Calculated properties

With r²SCAN, we obtain for Ca3 Mg1 O4 (Cmmm, orthorhombic) (+1.6% [001] uniaxial strain) a volume of 12.8 Å3/atom. With LDA, we obtain for MgPdCuGa (F-43m) (on the lattice of MgPdCuSi) an average DOS within approximately ±0.2 eV of the Fermi level of 0.283 states/eV per atom and a mean Fermi speed of 11.18 10⁵ m/s. Calculations on MgBi2HfO6 (R3) with GGA-PBEsol yield a second-order elastic constant C33 of 137.1 GPa, a second-order elastic constant C44 of 45.69 GPa, a VRH Poisson's ratio of 0.304, a polycrystalline longitudinal sound velocity of 4.275 km/s, a transverse sound velocity v_t of the polycrystalline aggregate of 2.266 km/s and a Debye temperature from elastic constants of 317.8 K. Calculations on Ca1 Mg1 N2 Rh2 (P4/mmm, tetragonal) with SG4 yield a formation energy per atom of -0.38 eV atom⁻¹.